Computed values

Formula & Symmetry & Case & lab value & Theory & Remark & Result \\
\hline
LiAgGa2S4 & I-42m & - & - & r²SCAN & - & static relative permittivity 8 \\
ordered HgS$_{0.8}$Se$_{0.2}$ & I4/mmm, #139 & - & - & PBEsol & without LO-TO splitting & highest-frequency Γ mode without LO–TO splitting 241 cm^-1 \\
paraelectric BaAl$_{2}$O$_{4}$ & - & +1.5% axial strain along [1$\bar{1}$00] at fixed cross-section & - & PET-MAD-S 1.6+D3(BJ) (machine-learned potential) & without LO-TO splitting & highest-frequency Γ mode without LO–TO splitting 966 cm^-1 \\
La$_{2}$AuGe & Amm2, #38 & - & - & HISS & - & lowest Γ-point phonon frequency excluding acoustic modes (imaginary reported as negative) 74.45 cm^-1 \\
Y$_{2}$AlSi$_{2}$ & Immm, #71 & -0.5% biaxial strain parallel to (001) & - & LDA (VWN) & - & computed energy band gap 0.0 eV \\
BeHgGeTe$_{4}$ & I$\bar{4}$, #82 & - & - & HISS & - & Debye temperature derived from elastic moduli 202.9 K \\
Pt$_{2}$Al$_{3}$ & P$\bar{3}$m1, #164 & - & - & PET-OMAD-S (machine-learned potential) & without LO-TO splitting & highest-frequency Γ mode without LO–TO splitting 345 cm^-1 \\
ZrSi$_{2}$C$_{3}$ & Imm2, #44 & -1.5% [010] uniaxial strain & - & HSE06 & - & V/N 12 Å3/atom \\
Ag$_{2}$AlInSeS$_{3}$ & P1, #1 & - & - & SevenNet-0+D3(BJ) (machine-learned potential) & - & formation energy from the elements -0.6 eV atom⁻¹ \\
Sr$_{2}$HfO$_{4}$ & Pbam, #55 & - & - & N12-SX & - & computed energy band gap 5.2 eV \\
NaCeS$_{2}$ & R$\bar{3}$m, #166 & - & - & HSE06 & - & V/N 25 Å3/atom \\
ScCuOSe & P4/nmm, #129 & - & - & PET-OMat-S (machine-learned potential) & - & V/N 15 Å3/atom \\
Ta$_{2}$TiWC$_{3}$ & R3m, #160 & - & - & r²SCAN & - & room-temperature resistivity 89 μΩ cm \\
In$_{3}$GaSe$_{2}$S$_{2}$ & R3m, #160 & +1.5% [11$\bar{2}$0] uniaxial strain & - & r²SCAN+D3(BJ) & without LO-TO splitting & highest-frequency Γ mode without LO–TO splitting 289 cm^-1 \\
MgH$_{4}$O$_{2}$I$_{2}$ & C2/m, #12 & - & - & SevenNet-l3i5 (machine-learned potential) & - & lowest Γ-point phonon frequency excluding acoustic modes (imaginary reported as negative) 36.81 cm^-1 \\
A15 V$_{3}$Ir & - & +3% axial strain along [001] at fixed cross-section & - & r²SCAN & - & lowest Γ-point phonon frequency excluding acoustic modes (imaginary reported as negative) 130.6 cm^-1 \\
YSc$_{2}$ & R$\bar{3}$m, #166 & - & - & optPBE-vdW & - & N(E) within ~0.2 eV of E$_{F}$ 1.759 states/eV per atom; avg. Fermi velocity v$_{F}$ 2.072 10⁵ m/s \\
BaCu$_{2}$S$_{2}$ & I4$_{1}$/amd, #141 & -3% biaxial strain parallel to (001) & unstrained BaCu2S2 (α, Pnma): band gap = 2.3 eV & HSE03 & - & computed lowest direct band-gap energy E$_{dir}$ 2.446 eV \\
MnNb2Rh3 & P4/mmm & - & - & SevenNet-l3i5 (machine-learned potential) & not the ground state; doubtful: it relaxed to a cell whose proportions differ from the given one's by over 8% & c$_{44}$ 51.94 GPa; Poisson's ratio from the Hill-averaged bulk and shear moduli 0.399; polycrystalline longitudinal sound velocity 4.602 km/s; isotropic aggregate V$_{S}$ 1.889 km/s; Debye temperature derived from elastic moduli 255.7 K \\
AgGa$_{2}$Zn$_{5}$ & I4/mmm, #139 & - & - & HSE03 & doubtful & N(E) within ~0.2 eV of E$_{F}$ 0.264 states/eV per atom \\
Ru$_{2}$NiAl$_{3}$ & Cmmm, #65 & - & - & r²SCAN & - & theoretical density 7.399 g/cm3; mean nearest-neighbour distance 2.523 Å; a 4.106 Å; b 12.36 Å; c-axis length 3.023 Å; mean distance between the nickel site and the 14 closest atoms 2.711 Å \\
SrBaSeTe & R3m, #160 & - & - & PBEsol on HSE06 bands + SOC & - & orientation-averaged electron mobility at 300 K 48.72 cm2/V·s; μ$_{n}$ (⊥ c, T = 300 K) 48.90 cm2/V·s; μ$_{e}$,∥c (300 K) 48.35 cm2/V·s \\
CaAgGa$_{2}$Si & Imm2, #44 & - & - & LDA & doubtful: it includes the strain energy of another functional's geometry & formation energy from the elements -0.4 eV atom⁻¹ \\
Nb3Cu2AuZn6 & Cmmm & - & - & PBEsol & - & N(E) within ~0.4 eV of E$_{F}$ 0.396 states/eV per atom; Hill shear modulus 60.26 GPa; Young's modulus (Voigt–Reuss–Hill average) 159.5 GPa; highest Γ-point phonon frequency of the simulation cell 244.8 cm^-1; NbCuZn$_{2}$–NbAuZn$_{2}$ mixing energy (P4/mmm endmembers as reference) -1.120 meV atom⁻¹; Poisson's ratio from the Hill-averaged bulk and shear moduli 0.323 \\